Computed values

1. baddeleyite-type HfO$_2$, carbon–tin defect pair (C$_{\mathrm{O}}$–Sn$_{\mathrm{Hf}}$), on the O site with 3 Hf neighbours at a mean 2.08 Å, net spin 0 μB at charge +2 and 1 μB at charge +1, in a metastable form at charge +2: HISS (remark: a lower electronic state was found; one charge is never the lowest (negative U); such values missed their lab check) emission width at 0 K (electron capture at charge +2) 0.58 eV
2. Si, platinum–oxygen defect pair (Pt$_{\mathrm{Si}}$–O$_{\mathrm{i}}$), net spin 0 μB at charge 0 and 1 μB at charge -1: DD-r²SCAN (remark: such values missed their lab check) emission width at 0 K (electron capture at charge 0) 0.11 eV, emission width at 0 K (hole capture at charge -1) 0.11 eV
3. AsGa, carbon–vacancy defect pair (C$_{\mathrm{As}}$–V$_{\mathrm{Ga}}$), net spin 2 μB at charge -2 and 1 μB at charge -3: HSE06 (remark: the pair isn't bound at some charges; such values missed their lab check) emission width at 0 K (electron capture at charge -2) 0.15 eV, emission width at 0 K (hole capture at charge -3) 0.08 eV
4. rutile O$_2$Sn, iron substituting for tin, net spin 4 μB at charge 0 and 5 μB at charge -1: DD-r²SCAN (remark: such values missed their lab check) emission width at 0 K (electron capture at charge 0) 0.60 eV
5. SeZn, arsenic substituting for selenium, net spin 1 μB at charge 0 and 0 μB at charge -1: DD-r²SCAN (remark: such values missed their lab check) emission width at 0 K (electron capture at charge 0) 0.25 eV
6. β-Si3N4 [P63/m], Ge on Si's site next to Hf on Si's site, net spin 0 μB at charge 0 and 1 μB at charge -1: HSE06 (remark: one charge is never the lowest (negative U); the pair isn't bound at some charges; such values missed their lab check) emission width at 0 K (hole capture at charge -1) 0.58 eV
7. diamond (C), germanium–magnesium defect pair (Ge$_{\mathrm{C}}$–Mg$_{\mathrm{C}}$), net spin 0 μB at charge 0 and 1 μB at charge -1: r2SCAN (remark: it has rearranged away from the named sites; such values missed their lab check) emission width at 0 K (hole capture at charge -1) 0.47 eV
8. HfZrO4 [Pc], vacancy of O next to interstitial H, on the O site with 1 Hf + 2 Zr neighbours at a mean 2.11 Å, net spin 0 μB at charge -1 and 1 μB at charge -2, in a metastable form at charge -1: HISS (remark: the host also self-traps holes; such values missed their lab check) emission width at 0 K (hole capture at charge -2) 0.49 eV
9. baddeleyite (O$_2$Zr), carbon substituting for oxygen, on the O site with 3 Zr neighbours at a mean 2.09 Å, net spin 0 μB at charge +6 and 1 μB at charge +5: DD-r²SCAN (remark: it has rearranged away from the named sites; one charge is never the lowest (negative U); an unsure charge correction; the host also self-traps holes; such values missed their lab check) emission width at 0 K (hole capture at charge +5) 0.80 eV
10. rutile GeO$_2$ [No. 136], ruthenium substituting for germanium, net spin 3 μB at charge +1 and 2 μB at charge 0: DD-r²SCAN (remark: such values missed their lab check) emission width at 0 K (electron capture at charge +1) 0.56 eV, emission width at 0 K (hole capture at charge 0) 0.55 eV
11. 4H-SiC [P63mc], C on Si's site next to F on C's site, on the hexagonal site of Si and the quasi-cubic site of C, net spin 1 μB at charge 0 and 0 μB at charge -1: HISS (remark: such values missed their lab check) emission width at 0 K (hole capture at charge -1) 0.62 eV
12. GaN, iron–vacancy defect pair (Fe$_{\mathrm{Ga}}$–V$_{\mathrm{N}}$), net spin 5 μB at charge +3 and 4 μB at charge +2, in a metastable form at charge +3: DD-r²SCAN (remark: such values missed their lab check) emission width at 0 K (electron capture at charge +3) 0.33 eV
13. hexagonal La$_2$O$_3$ [No. 164], carbon substituting for oxygen, net spin 1 μB at charge -1 and 0 μB at charge -2: HISS (remark: the host also self-traps holes; such values missed their lab check) emission width at 0 K (hole capture at charge -2) 0.42 eV
14. α-Al2O3 [R-3c], Pb on Al's site, net spin 1 μB at charge 0 and 0 μB at charge -1: DD-r²SCAN (remark: such values missed their lab check) emission width at 0 K (electron capture at charge 0) 0.69 eV, emission width at 0 K (hole capture at charge -1) 0.65 eV
15. rutile (O$_2$Ti), gold substituting for titanium, net spin 1 μB at charge 0 and 0 μB at charge -1, in a metastable form at charge 0 and -1: HISS (remark: one charge is never the lowest (negative U); depends on the cell's size; the host also self-traps holes; a lower state was found; such values missed their lab check) emission width at 0 K (hole capture at charge -1) 0.61 eV
16. cubic Y2O3 [Ia-3], Zn on Y's site, on the Y site with 6 O neighbours at a mean 2.28 Å, net spin 0 μB at charge -1 and 1 μB at charge -2: DD-r²SCAN (remark: it has rearranged away from the named sites; one charge is never the lowest (negative U); one vibration describes it poorly; the host also self-traps holes; such values missed their lab check) emission width at 0 K (hole capture at charge -2) 0.50 eV